At the r2SCAN ΔSCF on r2SCAN+rVV10 geometries level, a C atom (in CH3AlCl; bonded to 3 H and Al, and to Ir of the surface) of reacted AlMe2Cl (split into CH3AlCl (on Ir and O) and CH3 (on O)) on (2×2) phase of fcc-site O on Ir(111) at 1/4 ML coverage (coverage 0.98 per nm²) (remark: not checked against measurements; other products may be lower) shows a core-level C 1s binding-energy shift (relative to C bonded to 3 H and Al in gaseous AlMe2Cl, after adding the adsorbate-free surface's work function) of -0.67 eV, an initial-state part of the C 1s shift (relative to C bonded to 3 H and Al in gaseous AlMe2Cl, after adding the adsorbate-free surface's work function) of 2.17 eV and a final-state (screening) part of the C 1s shift (relative to C bonded to 3 H and Al in gaseous AlMe2Cl, after adding the adsorbate-free surface's work function) of -2.84 eV. According to r²SCAN, hydrogen interstitial defect in a-In-Ga-O, In/Ga = 2/1 (mean over sites, Fermi level at the conduction band minimum, against ½H2) (remark: a learned potential made the glass; not checked against measurements) has a formation energy (charge +1) of -1.08 eV and a formation energy (charge -1, counting only the hydride at -1) of 1.50 eV. According to rev-vdW-DF2, ferromagnetic Co(0001) with one Co atom at a depth of 1.9 Å replaced by F (remark: this method missed its lab check on pure metals) has a substitution energy (F taken from gaseous HF minus ½ H2, Co returned to ferromagnetic solid Co) of 3.28 eV and a segregation energy (from the like site 4.0 Å deep, negative if this site is favored) of 0.04 eV. At the LDA level, layered hexagonal (held flat) GaN with Sc on 8.33% of the cation sites (clamped to the wurtzite phase's (0001) plane at -2% biaxial strain, one quasi-random Ga44Sc4N48 cell) (remark: the same calculation in HSE06 missed its lab check) shows a theoretical band gap (counting any defect levels) of 2.17 eV. At the rev-vdW-DF2 level, a 3-layer stack of InSe in AbbA BccB AbbA stacking (sites lettered from the bottom, anions in capitals) (remark: not checked against measurements) shows a spacing between the facing atomic planes of layers 1 and 2 (from the bottom) of 3.007 Å and a spacing between the facing atomic planes of layers 2 and 3 (from the bottom) of 3.007 Å. According to r2SCAN+rVV10, the etch step (*N)2SiF2 + HF(g) → (*N)SiF3 + *NH (HF breaking the Si-N back bond; once the site has reacted with 1 HF; the site also has a dative bond to *NH2) on F/NH-terminated β-Si3N4(0001) (6.0 F/nm², 6.0 NH/nm²) (1.50 nm² cell) (remark: not checked against measurements; a lower adsorbed state, with the proton already passed, may exist) has an adsorption energy before reaction (negative if bound) of -0.45 eV. According to HSE06 (relaxed in HSE06), F_O in amorphous In-Ga-Zn-O (In:Ga:Zn = 1:4:1) (at an O site originally bonded to Ga at 1.82 Å, Zn at 1.96 Å, In at 2.08 Å) (remark: a learned potential made the glass; not checked against measurements; one site in one model) has a reaction energy of filling the O vacancy (negative if favourable) (from ½F2, charge 0 when empty and +1 when filled, Fermi level at the conduction band minimum) of -3.69 eV and a reaction energy of filling the O vacancy (negative if favourable) (from ½F2, charge +2 when empty and +1 when filled, Fermi level at the conduction band minimum) of -5.46 eV. At the r2SCAN with HSE06 band edges level, interstitial Ni in 4H-SiC [P63mc] (in the growth that favours it most, with chemical potentials relative to the elements of -0.49 eV for Ni) (remark: a lower state may be missing; not checked against measurements) shows a formation energy with Fermi level at valence band top (charge +2) of 3.32 eV, a formation energy with Fermi level at valence band top (charge +1) of 3.61 eV, a formation energy with Fermi level at valence band top (charge 0) of 4.30 eV and a formation energy with Fermi level in mid gap of 4.30 eV. According to r2SCAN+rVV10//rev-vdW-DF2, the formation of HCl* and Al* from AlCl* and H* on W(110) (remark: this method puts whole depositions too far uphill) has a reaction energy (each species adsorbed separately) of 2.44 eV. According to PBEsol, Sc-doped wurtzite GaN with Sc on 16.7% of cation sites, filling adjacent (0001) planes one after another (stress-free, Ga40Sc8N48 cell) (remark: not checked against measurements) has an electromechanical coupling kt² of 2.0 %. According to r2SCAN+rVV10 on r2SCAN geometries, a single interstitial Na atom in a-AlN (Fermi level at mid-gap) (remark: not checked against measurements; a learned potential made the glass) has a most stable charge state of 1 e. According to r2SCAN-D4/SMD//B3LYP-D4, H3PO4-mediated Si–O bond hydrolysis in SiF3–OSi(OH)3 (SiO2 cluster model) in water (3 further explicit waters, etchant at 1 mol/L, associative path) (remark: this method missed its lab check; no saddle was found, so a constrained structure stands in for it) has a Gibbs energy of the first transition state relative to the separated reactants (Si-O forms, 25 °C) of 12.9 kJ/mol. At the ωB97X-D3(BJ) level, the oxidative addition reaction Rh(Me-amd)(CO)2(g) + NH3(g) → RhH(Me-amd)(NH2)(CO)2(g) (Me-amd: N,N'-dimethylacetamidinate) (remark: a species has a lower, rearranged form) shows a N-H distance (broken bond, in the product) of 2.54 Å, a N-H Mayer bond order (broken bond, in the product) of 0.03, a Rh-N distance (new bond in the product) of 2.04 Å, a Rh-N Mayer bond order (new bond in the product) of 0.86, a Rh-H distance (new bond in the product) of 1.56 Å and a Rh-H Mayer bond order (new bond in the product) of 0.87. According to r2SCAN+rVV10//rev-vdW-DF2, CH3N(CH2)CH3* → CH3N(CH2)CH2* + H* on Al/Sc-terminated Al3Sc(111) (remark: the same calculation in rev-vdW-DF2 missed its lab check) has an activation barrier from the adsorbed reactant of 1.36 eV. At the r2SCAN-D4//ωB97X-D3(BJ) level, the gas-phase dissociative electron attachment e⁻ + SiH3(OPh) → SiH3⁻ + OPh (remark: not checked against measurements) shows a thermochemical threshold energy at 0 K of 2.35 eV. At the r2SCAN ΔSCF level, an O atom (of a hydroxyl; neighbours Ga at 1.84 Å (which has 4 O), Ga at 1.94 Å (3 O); H at 1.044 Å; 1.04 Å from the defect) at interstitial H (charge -1; as a hydroxyl; nearest metals Ga at 2.5 Å, Ga at 2.6 Å, Ga at 2.6 Å, Ga at 2.7 Å and Ga at 3.0 Å) in Ga2O3 in the amorphous phase (remark: a learned potential made the glass; metals trap two of the electrons, and in HSE06 such forms are almost never as stable as charge +1; without the cell's charged background, about 0.2 eV higher per unit of positive charge) shows a core-level O 1s binding-energy shift (relative to its element's mean in the defect-free film) of 0.33 eV. At the r2SCAN+rVV10//rev-vdW-DF2 level, the reaction cyclo[CCH2CH(O)CHCHCH]* → cyclo[CCHCH(O)CHCHCH]* + H* on Mo(110) (remark: not checked against measurements) shows a reaction energy (each species adsorbed separately) of -0.27 eV. According to HSE06, interstitial H near the interface of SiO2 on Si0.75Ge0.25(001) strained to Si (0.9 Å into the Si0.75Ge0.25 from interface 2, bonded to 2 Si at charge +1, bonded to 1 Si at charge -1) (remark: one site in one model; a metastable level; this method missed its lab check; includes rebonding) has a mass-weighted displacement ΔQ between the charge states (0/-1) of 6.8 amu^½ Å. At the r2SCAN on HSE06 geometries level, the zinc-iron pair (Zn_Si–Fe_i) in diamond cubic silicon [Fd-3m] (charge -1, spin 3/2, about C3v symmetry, nucleus: Si with 3 Si at 2.34 to 2.37 Å, 1 Zn at 2.42 Å and 1 Fe at 2.65 Å, 2.65 Å from the atom with the most spin, mean of 3 alike) shows a net spin on the atom (in its Voronoi cell) of 0.040 electrons. At the rev-vdW-DF2//r2SCAN+rVV10 level, the reaction O-H* + MoO2Cl2 → O-MoO2Cl* + HCl at a full inhibitor layer of butylamine (bound by BuNH2 + OH* → C4H10N* + H2O; 3.6 per nm²), less one molecule per cell, on amorphous Al2O3 with 7.2 OH per nm² (1.11 nm² cell) (remark: not checked against measurements; one patch of a glass that a learned potential made; the separated products may be too high; the slab has a lower form) shows a reaction energy (from the separated reactants to the separated products) of -0.31 eV. At the r2SCAN + a Boltzmann size-effect model level, LuSi [Cmcm] ((111) top surface, current in that plane and perpendicular to [1-10], single crystal with fully diffuse surfaces) (remark: not checked against measurements; its bulk resistivity comes from a calculation that missed its lab check) shows a square-wire resistivity at 295 K (5 nm wide) of 85.0 μΩ cm, a square-wire resistivity at 295 K (10 nm wide) of 57.1 μΩ cm and a square-wire resistivity at 295 K (20 nm wide) of 43.0 μΩ cm. At the DD-PBE0 on HSE06 geometries level, the boron-carbon pair (B_Si–C_O) in α-quartz silicon dioxide (charge 0, spin 1/2, about C1 symmetry, nucleus: Si with 3 O at 1.62 to 1.63 Å and 1 C at 1.85 Å, 1.85 Å from the atom with the most spin) shows a net spin on the atom (in its Voronoi cell) of 0.029 electrons. At the rev-vdW-DF2//r2SCAN+rVV10 level, an inhibitor layer of (diethylamino)trimethylsilane (bound by SiMe3(NEt2) + H* → SiC3H9* + C4H11N) on amorphous HfO2 with 6.7 OH/nm² (1.19 nm² cell) (remark: r2SCAN+rVV10 missed its lab check on layers' densities and losses; one patch of a glass that a learned potential made) shows a reaction energy per added molecule (from 0 to 0.8 per nm²) of -0.94 eV, a reaction energy per added molecule (from 0.8 to 1.7 per nm²) of -0.98 eV, a reaction energy per added molecule (from 1.7 to 2.5 per nm²) of -0.66 eV and a reaction energy per added molecule (from 2.5 to 3.3 per nm²) of -0.39 eV. At the optB88-vdW//rev-vdW-DF2 level, bond scission in CH3Br* yielding CH3* + Br* on Si-terminated TiSi(210) (axes chosen so that b < c < a) (remark: the same calculation in rev-vdW-DF2 missed its lab check) shows an activation barrier from the adsorbed reactant of 0.73 eV and an energy of the transition state relative to the gas-phase reactant of -0.11 eV. At the r2SCAN+rVV10 level, anatase-phase TiO2 in which germanium replaces 7 of the titanium atoms in 8 formula units (one quasi-random cell, stress-free, space group P-42m, the ideal anatase cell's axes a ≤ b) (remark: this method missed its lab check) shows a soft-mode frequency along a of 320 cm-1, a soft-mode frequency along b of 320 cm-1, a soft-mode frequency along c of 498 cm-1, a soft-mode share of the ionic permittivity along a of 0.65, a soft-mode share of the ionic permittivity along b of 0.65 and a soft-mode share of the ionic permittivity along c of 0.86. According to r2SCAN+rVV10 on r2SCAN geometries, the recoil ejection of Al from the surface of clean (111) surface of aluminum (kick along the outward normal to the Al atom, which has 9 Al-Al bonds to the surface and is outermost, 0.83 nm² cell at 0 K) (remark: the same calculation in r2SCAN missed its lab check on differences between elements' cohesive energies) has a frozen-atom removal energy (to take neutral Al far away with every atom frozen) of 4.36 eV. At the HSE06//r2SCAN+rVV10 level, the hydroxylated (001) surface of anatase TiO2, carrying 4.7 terminal OH per nm², with 6.2 HF per nm² adsorbed (1.28 nm² cell) (remark: a rebuilt layer, which a real surface needn't reach) shows a shift of the vacuum level from the unmodified surface (against the potential deep in the slab) of -0.52 eV. According to PBEsol on rescaled r2SCAN geometries, a neutral cobalt vacancy (V_Co) in cobalt aluminide [Pm-3m] (removed Co referred to the pure element) (remark: not checked against measurements; run without spin, though r2SCAN would give the crystal moments) has a formation energy of 1.10 eV. According to rev-vdW-DF2 on r2SCAN+rVV10 geometries, the reaction Si-Si + NH3 → Si-NH2 + H-Si of one molecule with one Si-Si bond in a-SiC:H (42 at.% H, Si40C44H60) (mean over 3 typical bonds) (remark: barely checked against measurements; the glass is a bond-switching model; probably about 0.2 eV too low, to judge by coupled cluster on molecules; many such bonds gave no path; at some sites the attacked bond doesn't fully break) has a transition-state energy (relative to the free gas and the empty glass) of 2.84 eV and an activation barrier (from the molecule's lowest state beside the bond) of 2.48 eV. At the LAK on r2SCAN geometries level, a Ga atom (bonded to 4 O at 1.80 to 1.93 Å) in amorphous Ga-Zn-O with Ga:Zn = 2:1 (defect-free, quenched sample 1) (remark: such values missed their lab check; a learned potential made the glass) shows a quadrupole coupling C_Q of ⁷¹Ga of 17.2 MHz. At the RPBE//rev-vdW-DF2 level, AlCp adsorbed on Al-terminated θ-CuAl2(001) precovered with 10.9 Al per nm² (1.46 nm² cell) (remark: the same calculation in rev-vdW-DF2 missed its lab check on clean surfaces) shows a formation energy (against AlCp(g)) of -1.08 eV. According to scalar-relativistic ωB97M-V, the nickel–silver neutral-atom pair in isolation (lowest electronic state found, classical scattering by the repulsive part of the potential, by centre-of-mass energy) (remark: not checked against measurements) has a momentum-transfer cross section (at 100 eV) of 4.17 Å², a momentum-transfer cross section (at 300 eV) of 2.60 Å², a momentum-transfer cross section (at 1000 eV) of 1.42 Å² and a momentum-transfer cross section (at 3000 eV) of 0.776 Å².